Al7BN8 (Cm), Zn on B's site, an ordered alloy; HSE (remark: the host's gap may be too narrow; not checked against measurements); (0/1-) charge transition level above the VBM 0.56 eV; (0/1-) charge transition level below the CBM 4.50 eV
Mg-doped wurtzite ZnO with Mg on 66.7% of cation sites, biaxially strained (0%) (0001) film, single Mg32Zn16O48 SQS, coherent polarization reversal through the layered hexagonal phase; r2SCAN+rVV10 (remark: not checked against measurements); polarisation switching barrier 134.8 meV per formula unit; energy difference between the reversed and initial states at fixed dopant positions -0.2 meV per formula unit
Si dangling bond (backed by two N and one O) with added Cl near the interface of SiO2 on Si3N4, a-Si3N4 side of interface 2, d = 0.7 Å; HISS (remark: one site in one model; shallow levels aren't counted; a lower structure may be missing); thermodynamically stable charge state for all Fermi levels in the gap of amorphous Si3N4 0.00 e
Bi cluster with 3 atoms on Cu(100), most favorable adsorption geometry found, cluster unreacted with the surface; RPBE (remark: the same calculation in r2SCAN+rVV10 missed its lab check); −E_form per atom of the adsorbed cluster, relative to isolated adatoms (positive = stable) 0.08 eV; E_detach (one atom to an isolated adatom) 0.03 eV; binding energy per atom relative to free atoms (positive = bound) 2.75 eV
amorphous 1:1:2 indium-gallium-zinc oxide, Ga atom (bonded to 4 O; 3.23 Å from the defect) at interstitial H (charge +1; as a hydroxyl; nearest metals In at 2.5 Å, Zn at 2.5 Å, In at 2.7 Å, In at 2.7 Å and Zn at 2.7 Å); LAK on r2SCAN geometries (remark: such values missed their lab check; a learned potential made the glass); ⁷¹Ga QCC (C_Q) 9.7 MHz
adlayer of AlCl on the Al-terminated (110) surface of Al3Ti, surface cell area 1.4 nm²; RPBE//rev-vdW-DF2 (remark: not checked against measurements); mean energy of adsorption per adsorbed species at 0.7 nm⁻² (more negative = stronger binding, zero = unbound) -1.78 eV; mean energy of adsorption per adsorbed species at 2.9 nm⁻² (more negative = stronger binding, zero = unbound) -1.67 eV; mean energy of adsorption per adsorbed species at 5.7 nm⁻² (more negative = stronger binding, zero = unbound) -1.55 eV; mean energy of adsorption per adsorbed species at 7.1 nm⁻² (more negative = stronger binding, zero = unbound) -1.50 eV; mean energy of adsorption per adsorbed species at 10.0 nm⁻² (more negative = stronger binding, zero = unbound) -1.29 eV
cubic Y2O3, N_O–Va_O center, charge +1, atom: Y with 1 N at 2.17 Å and 4 O at 2.18 to 2.31 Å, 2.2 Å from the defect; r2SCAN ΔSCF (remark: such values missed their lab check, which had only other elements); Y 3d XPS chemical shift vs. the equivalent site in the defect-free crystal -0.43 eV; Y 3d core-level shift with respect to the site-averaged pristine bulk value -0.45 eV; initial-state Y 3d binding-energy shift with respect to the corresponding site in the pristine crystal -0.17 eV; final-state relaxation contribution to the Y 3d BE shift from the perfect-lattice value at the same site -0.26 eV
amorphous 1:3:2 indium-gallium-zinc oxide, O atom (bonded to 1 In, 1 Ga and 2 Zn; 3.40 Å from the defect) at an O vacancy (charge +2; the missing O was bonded to 1 In and 2 Ga; nearest metals Ga at 2.3 Å, In at 2.3 Å, Ga at 2.8 Å, Ga at 3.2 Å and Ga at 3.2 Å); HSE06 on r2SCAN geometries (remark: such values missed their lab check; a learned potential made the glass); ¹⁷O quadrupolar coupling constant C_Q -3.08 MHz
Al adatom on Al/Ni-terminated D513 Ni2Al3(01-11), unreconstructed surface, lowest-energy termination; r²SCAN (remark: not checked against measurements; this ideal face wouldn't be stable in equilibrium); harmonic TST attempt frequency for the hop across [100] 12 THz; abs(ν‡), imaginary mode at the transition state, across [100] 1.6 THz
reaction Al(EtCp)I2* → AlI2* + (EtCp)* on Al/Co-terminated CoAl(110); r2SCAN+rVV10//rev-vdW-DF2 (remark: this method puts whole depositions too far uphill; a bond is so stretched that an adsorbate may be little more than its pieces; the slab's lower magnetic state isn't used); ΔE of reaction with adsorbates at infinite separation 0.33 eV
Al (Fm-3m, No. 225), self-supporting film (orientation (100), thickness 0.4 nm), 2 monolayers; r²SCAN (remark: not checked against measurements); excess energy with respect to bulk at 0 K 0.566 eV per atom; excess energy per unit nominal surface area at 0 K 1.14 J/m²
gaseous InCl(NEt2), name: chloro(diethylamido)indium; ωB97M-V//ωB97X-D3(BJ) (remark: not checked against measurements); first vertical ionization energy 8.34 eV; vertical electron affinity EA_v 1.47 eV; adiabatic electron affinity Eea 2.47 eV; first VDE of the corresponding monoanion 3.12 eV